Calculated properties

Calculations on CsYO2 (space group P63/mmc) (under an applied pressure of 6 GPa) with PBEsol yield a V/N of 16.9 Å3/atom.